Calculated properties

Compound	Space group	System	Theory	Remark	Result
transfer of the acetylacetonate ligand from adsorbed Al(CH₃CH(CH₂)CH₃)2(acac) to the Al/Ni-terminated NiAl(110) surface to leave adsorbed Al(CH₃CH(CH₂)CH₃)2	-	acac: acetylacetonate	optB88-vdW//rev-vdW-DF2	this method puts whole depositions too far uphill	surface reaction energy ΔE, each adsorbate in its own cell 0.33 eV
LaAl₂	Fd3̄m	missing La atom	r2SCAN + dilute-defect thermodynamics	not checked against measurements	E_f,eff (low T, stoichiometric composition) 1.39 eV
2H-MoS2 (P63/mmc) with Nb on 4.17% of the Mo sites (7.7×10²⁰ cm⁻³)	-	bulk layered crystal, periodic array of neutral dopants, at the undoped r2SCAN+rVV10 lattice, no spin-orbit coupling	LAK on r2SCAN+rVV10 geometries	not checked against measurements	Fermi level position below the valence band maximum of the undoped host at the same hole concentration with a jellium background 0.385 eV
the gas-phase reaction Sn(nacnac)2 → Sn(nacnac) + nacnac	-	nacnac: N,N'-dimethyl-2,4-pentanediiminato	a collision-limit estimate on r2SCAN-D4//PBE0-D3(BJ)	not checked against measurements	upper bound on log10(k∞/s⁻¹) at 200 °C -8.5; upper bound on log10(k∞/s⁻¹) at 300 °C -3.2; upper bound on log10(k∞/s⁻¹) at 400 °C 0.5
bare Cu(111) versus amorphous SiO2 with 4.1 OH per nm²	-	initial uptake of Hf(NO3)4 after the inhibitor acetic acid (100 Pa; a layer with a one-molecule gap in each cell wherever it stays), precursor at 10 Pa	transition-state theory on optB88-vdW//r2SCAN+rVV10 (no better than guessing on published processes)	r2SCAN+rVV10 missed its lab check on sticking probabilities; first steps on ideal surfaces, not a film's selectivity; one patch of a glass that a learned potential made; the slab has a lower form; this approach missed its lab check on selectivity; uptake on Cu(111) is rough	log10 of the ratio of the uptake rate on Cu(111) to that on SiO₂ at 150 °C -1.0
one Ti atom on free-standing monolayer 1H-WSe2 with a vacancy of one W and three of its Se neighbours (cut from the upper face)	-	where it lands from above	r2SCAN+rVV10	-	Bader charge of Ti 1.38 e; Hirshfeld spin moment of Ti 0.00 μB; net magnetic moment (spin) 0 μB; shortest Ti–Se distance d_min 2.48 Å; shortest Ti–W distance d_min 2.79 Å
a-Si₃N₄ surface model with 4.3 NH₂ sites and 4.3 NH sites per nm²	-	etch step (*N)3Si(OH) + H2O(g) → (*N)2Si(OH)2 + *NH (H2O breaking the Si-N back bond, with a neighbouring group of the surface as the proton's relay), site: Si, initial bonds: O 1.65 Å, N 1.74 Å, N 1.75 Å, N 1.77 Å, bond broken: 1.75 Å, cell area: 1.16 nm²	HSE06-D3(BJ)//r2SCAN+rVV10	one patch of a glass that a learned potential made; one site of one small amorphous model; the surface is metastable, as it has a lower form	calculated gap between the highest occupied and lowest unoccupied levels of the thin slab before reaction, including surface states 4.47 eV; highest occupied level of the slab relative to the vacuum level before reaction -5.33 eV; pre-reaction lowest unoccupied energy level of the slab with respect to vacuum -0.86 eV
the gas-phase reaction SnMe3(OiPr) → SnHMe3 + Me2CO	-	-	ωB97M(2)//PBE0-D3(BJ)	not checked against measurements	enthalpy of reaction at 298 K 83.0 kJ/mol
Si(100)-(2×1) with two F atoms per dimer, one at each end	-	Cl atom (bonded to Si of the surface) of reacted AlCl3 (split into AlCl2F (with F from the slab, on F) and Cl (on Si)), coverage 0.85 × 10¹⁴ cm⁻²	r2SCAN ΔSCF on r2SCAN+rVV10 geometries	its lab check passed, but had no case like this; other products may be lower	chlorine 2p3/2 ionisation energy referred to the adsorbate-free surface's vacuum level after calibration against a single measured line 205.43 eV
180° domain wall parallel to (314̄0) in GaN (wurtzite, P6_3mc)	-	IDB* structure, kink-kink separation 3.5 cells, kink-mediated wall motion using the existing kinks, ε_biax = +4% (⊥ polar axis)	GGA-PBEsol	not checked against measurements	domain wall energy 275.2 mJ/m²; Peierls energy barrier for one-step translation of the whole domain wall 110.2 mJ/m²; polarisation change across the domain wall 240.2 μC cm⁻²
AlIn₃As₄	P4̄3m	interstitial Ni, ordered compound, μi set to the pure elements	r2SCAN+rVV10 with HSE06 band edges	a lower state may be missing; not checked against measurements	defect formation energy E^f for a mid-gap Fermi level 1.41 eV; most stable charge state with the Fermi level at midgap 1 e
SiC	P6₃mc	substitutional Ti on the Si site at the Si-core 90° Shockley partial in the basal plane, 4H polytype, Burgers vector 1/3⟨1-100⟩, line along ⟨11-20⟩, glide plane (0001), core structure: glide set, with the single-period reconstruction, one defect per 12.3 Å of line	r²SCAN	-	nearest-neighbour distance of Ti in the bulk, charge state 0 2 Å; Löwdin atomic charge on Ti in the bulk (q = 0) 1.18 e; relaxation volume Ω_rel in the bulk for charge state 0 5.3 Å3
ZrCp(NMe2)3 adsorbed on bare Ni(111)	-	adsorbed as the whole molecule, 1.20 per square nanometre	r2SCAN+rVV10	this method missed its lab check	E_slab+ads − E_slab − E_ads,free -2.50 eV
hydroxylated (1̄11) face of monoclinic-phase HfO₂ bearing 2.3 terminal and 2.3 bridging OH groups per square nanometer	-	Si atom (in SiH3; bonded to 3 H, and to 2 O of the surface) of reacted SiH3Cl (split into SiH3 (on Hf and O) and Cl (on Hf)), coverage 0.76 × 10¹⁴ cm⁻²	r2SCAN+rVV10	other products may be lower	shortest Si–H bond length 1.50 Å; maximum Si–H bond length 1.57 Å; distance from Si to the nearest surface O atom 1.73 Å; longest Si–O bond length to the surface 1.83 Å; Δz above the uppermost heavy atom of the adsorbate-free surface 0.6 Å
gas-phase dissociative ionization e⁻ + CH2=CMeCOOMe → CH3OC(O)CCH2 + CH3⁺ + 2 e⁻	-	parent molecule: methyl methacrylate	PBE0-D3(BJ)//ωB97X-D3(BJ)	-	Eth (thermochemical, 0 K) 14.22 eV
Si₂N₂O	Cmc2₁	O-vacancy pair (O_N–V_Si), charge 0, spin 1/2, about C1 symmetry, nucleus: N with 1 N at 1.39 Å and 2 Si at 1.79 to 1.89 Å, 1.39 Å from the atom with the most spin	DD-PBE0 on HSE06 geometries	-	¹⁴N Fermi contact hyperfine constant 15.5 MHz; ¹⁴N anisotropic hyperfine constant b (A∥ = a + 2b) 17.9 MHz; e²Qq/h (¹⁴N) 4.40 MHz; net spin within the atom's Voronoi cell 0.333 electrons
tetragonal (P42/nmc) HfO2 with C on 3.12% of the cation sites	-	stress-free, one quasi-random Hf31CO64 cell	r2SCAN+rVV10	the tetragonal cell is distorted, and is tetragonal only on average	Born effective charge Z* of C (average) 2.68 e; Born effective charge Z* of Hf (average) 5.21 e; Born effective charge Z* of O (average) -2.56 e
a-InGaZnO₄ (cooling rate 270 K/ps)	-	O atom (bonded to 2 In and 1 Ga; 2.86 Å from the defect) at interstitial H (charge -1; as H on metal; nearest metals Ga at 1.7 Å, In at 2.0 Å, In at 2.7 Å, Ga at 3.1 Å and Ga at 3.1 Å)	HSE06 on r2SCAN geometries	such values missed their lab check; a learned potential made the glass; usually not the lowest form at this charge	¹⁷O C_Q 5.38 MHz
W5Si3	I4/mcm	averaged over orientations, single crystal with fully diffuse surfaces	r2SCAN + a Boltzmann size-effect model	not checked against measurements; its bulk resistivity comes from a calculation that missed its lab check	ρ(295 K) of a square wire, w = h = 5 nm 78.8 micro-ohm cm; ρ(295 K) of a square wire, w = h = 10 nm 62.7 micro-ohm cm; ρ(295 K) of a square wire, w = h = 20 nm 54.9 micro-ohm cm; ρ(295 K) of a square wire, w = h = 50 nm 50.6 micro-ohm cm
NiCl2(10-14)	-	reaction Ni* + 2 Cl* + SMe2(g) → Ni vacancy + NiCl2(SMe2)(g) at a top Ni atom (originally bonded to 5 Cl), 1.44 nm² cell	rev-vdW-DF2//r2SCAN+rVV10	not checked against measurements	net reaction energy per atom removed 1.68 eV
initially bare (110)-oriented rutile TiO₂ after a surface uptake of 3.5 × 10¹⁴ HCl/cm²	-	A = 1.15 nm² per surface cell	r2SCAN+rVV10	a rebuilt layer, which a real surface needn't reach; sensitive to the slab's thickness	back bonds broken per computational cell 3
Al(C2H5)3 adsorbed on Al-terminated θ-CuAl2(001) precovered with 1.1 acac per nm²	-	1.83 nm² cell, acac: acetylacetonate	optB88-vdW//rev-vdW-DF2	the same calculation in rev-vdW-DF2 missed its lab check on clean surfaces; the surface itself rearranges; it may split as it lands	chemisorption or physisorption energy (negative if bound) -1.58 eV
gas-phase dissociation AlMe3(NHMe2) → AlMe3 + HNMe2	-	-	PBE0-D3(BJ)//ωB97X-D3(BJ)	not checked against measurements	0 K bond dissociation energy 1.16 eV
clean Mo(110) surface	-	reaction MoCp2H2 → C10H11Mo* + H* (by C-H scission; MoCp2H2 = bis(cyclopentadienyl)dihydridomolybdenum) at a full inhibitor layer of bis(dimethylamino)dimethylsilane (bound by SiMe2(NMe2)2 → SiC6H17N2* + ½ H2; 2.0 per nm²), 1.54 nm² surface unit cell, gas-phase pressure of 10 Pa	transition-state theory on rev-vdW-DF2//r2SCAN+rVV10	not checked against measurements; from a constrained structure, not a true saddle; the inhibitors move aside, over an unknown barrier; the top may be a constrained point on the way into the layer; with estimated vibrations	log10(r_net / s⁻¹) per site at 150 °C, competing reactions neglected -11.9; log10(r_net / s⁻¹) per site at 250 °C, competing reactions neglected -9.8; log10(r_net / s⁻¹) per site at 350 °C, competing reactions neglected -8.4
amorphous SiO₂ with one OH group per six Si atoms (Si₃₆O₇₅H₆ model)	-	reaction Si-O + H2 → Si-H + H-O of one molecule with one Si-O bond, for cleavage of one 1.64 Å bond selected for a low transition-state energy, where the attacked Si has 4 O neighbors and the departing O has 2 Si neighbors, with an Si–O–Si angle of 120°	transition-state theory on r2SCAN+rVV10	not checked against measurements; the glass is a bond-switching model; no tunnelling or back reaction	lg A at 25 °C (prefactor A in s⁻¹, incl. ZPVE contribution) 10.3; log10 of the rate constant in s⁻¹ from the pre-reaction complex at 400 °C -6.7; decadic logarithm of the rate in s⁻¹, normalised per bond, with the dissolved molecules in equilibrium with 1 bar of gas at 400 °C -9.6; lg A at 400 °C (prefactor A in s⁻¹, incl. ZPVE contribution) 10.3; log10 of the rate constant in s⁻¹ from the pre-reaction complex at 900 °C 0.4; decadic logarithm of the rate in s⁻¹, normalised per bond, with the dissolved molecules in equilibrium with 1 bar of gas at 900 °C -2.6
near-interface regular Si-Si bond in SiO₂ on Si(001)	-	0.2 Å into the amorphous SiO2 from interface 2, total charge 0, reaction: Si-Si + H2O → Si-OH + H-Si	RPBE	one path at one site in one model; the bonds that change differ from those named; an end point may not be fully relaxed; not checked against measurements	activation barrier in the forward direction 2.36 eV; reverse energy barrier 1.68 eV; reaction energy, ΔE 0.68 eV
a-In-Ga-O (In:Ga = 3:1) containing an F_i defect	-	fluoride site at q = -1, bond lengths F–Ga 1.86 Å and F–In 2.55 Å, EF at the CBM, referenced to ½F₂	DD-PBE0	a learned potential made the glass; not checked against measurements; one site in one model	E_f (q = -1) -3.10 eV
SiO₂ model cluster Si(OSiH₃)(OH)F-OSiH₃ at the third transition state of its silicon–oxygen bond cleavage by HF in aqueous medium	-	3 further explicit waters, etchant at 1 mol/L, associative path; at this point: Si-O breaks	ωB97M-V/SMD//B3LYP-D4	-	WBI of the Si–O bond to the leaving group 0.22; partial charge on the central Si from IAO population analysis 2.00 e; q_IAO(leaving O) -0.87 e
an isolated pair of neutral Si and Nb atoms	-	lowest electronic state found, spin-unrestricted	scalar-relativistic CCSD(T)	unlike r2SCAN's	N↑ − N↓ at 1.5 Å separation 1
gas-phase ion-pair formation e⁻ + Ga(EtCp)Me → GaMe⁺ + EtCp⁻ + e⁻	-	-	ωB97M-V//ωB97X-D3(BJ)	not checked against measurements	Eth (thermochemical, 0 K) 7.28 eV
an As dangling bond (backed by two Ga) near the interface of Al2O3 on As-terminated GaAs(001)	-	0.7 Å into the GaAs from interface 1, the upper As-terminated (001) face of GaAs against Al2O3, total charge +1, reaction: As-H + H on an anion → bare As + H2	r²SCAN	one path at one site in one model; the bonds that change differ from those named; not checked against measurements	initial-state energy relative to an isolated neutral dangling bond, gas-phase H₂ and a hole at the valence-band maximum of GaAs 1.33 eV; transition-state energy relative to an isolated neutral dangling bond, gas-phase H₂ and a hole at the valence-band maximum of GaAs 1.47 eV; EFS relative to isolated DB⁰ + H₂(g) + h⁺ at the GaAs VBM -0.66 eV
CdLi₂Ge	Fm3̄m	structure optimized with r2SCAN	LAK + Boltzmann transport with a constant mean free path	the same calculation in r2SCAN missed its lab check; the lattice has imaginary phonons at 295 K in one or more functionals; the mean Hall coefficient's sign depends on the scattering that is assumed	normal Hall coefficient at 295 K (low field, negative for n-type conduction) 0.721 ×10⁻¹⁰ m³/C